DFT results

compound & space group & system & method & remark & result \\
\hline
Ba3Sr & P-6m2 & La substituting for Ba (next to 12 Ba), 1 in 27 & PET-MAD-S 1.6 (machine-learned potential) & - & substitutional energy 0.74 eV \\
TiS2 & P63mc & sheet, 5 layers & r2SCAN+D3(BJ) & - & cleaving energy 0.42 J/m² \\
Ag$_2$GeTe$_3$ (010) & Cc & 6.7 Å slab & HSE06 & - & EA 4.48 eV \\
Cr$_2$NiB$_2$ & P4/mbm & neutral $\mathrm{B_{Ni}}$, 40-atom simulation cell & HSE06 & - & average DOS within approximately ±0.4 eV of the Fermi level 0.462 states/eV per atom \\
Co6Cu2AgAl6 & Fmmm & - & PBEsol+DMFT & - & largest long-lived d-shell local moment in the paramagnetic state 0.560 μB; largest unscreened (instantaneous) d-shell local moment 1.465 μB; mass enhancement m*/m 2.081 \\
Au$_5$Zn$_2$Al$_2$ (001) & C2/m & 20.7 Å slab & r2SCAN+SOC & doubtful: it includes the strain energy of another functional's geometry & specific surface energy 0.69 J/m² \\
Ti$_2$PdCu$_2$Zn$_2$ (10$\bar{1}$1) & R$\bar{3}$m & 10.8 Å slab & HSE06 & doubtful: it includes the strain energy of another functional's geometry & specific surface energy 1.96 J/m² \\
rhombohedral perovskite LaCuO$_3$ & - & - & PBEsol+DMFT & - & calculated bandgap 0.00 eV \\
ordered K$_{0.5}$Na$_{0.5}$GeAs & - & (11$\bar{2}$0)-oriented film, thickness ≈ 8 Å, Li substituted for the outermost Na & r²SCAN & doubtful: the cells may differ in a second way, such as a distortion that only some of them made, so their differences needn't come from the stated change & EA 2.18 eV \\
La$_3$RhAg$_2$In$_3$ & P$\bar{6}$2m & - & PBEsol & - & elastic modulus C$_{33}$ 100.5 GPa; elastic modulus C$_{44}$ 35.79 GPa; Poisson's ratio (Hill) 0.347; longitudinal wave speed c$_L$ in a polycrystal 3.575 km/s; polycrystalline transverse sound velocity 1.730 km/s; Debye temperature derived from elastic moduli 200.4 K \\
BeZnSn2As4 & I-4 & - & HSE06 & - & calculated bandgap 1.15 eV \\
MgHg$_2$Se$_3$ (100) & Imm2 & 6.5 Å slab & r2SCAN+SOC & doubtful: it includes the strain energy of another functional's geometry & specific surface energy 0.32 J/m² \\
Nb$_5$W$_2$Mo$_5$ & C2/m & $\mathrm{Ta_{Nb}}$ (next to 6 Mo, 6 Nb and 2 W), 1 of 15 replaced & PBEsol & - & substitutional energy -0.09 eV \\
Ca3Mg2Cu2P4 & P-3m1 & neutral Ca-on-Mg antisite, 33-atom cell, from the pure elements & r²SCAN & - & formation enthalpy 0.36 eV \\
TiGeN$_2$O & Cc & $\mathrm{Si_{Ge}}$, 1 of 6 replaced & HSE06 & - & substitutional energy -2.76 eV \\
YNb$_2$Pd$_9$ & I4/mmm & neutral $\mathrm{Y_{Pd}}$ (site 3 of 4), 24-atom simulation cell & HSEsol & - & average DOS within approximately ±0.4 eV of the Fermi level 0.362 states/eV per atom \\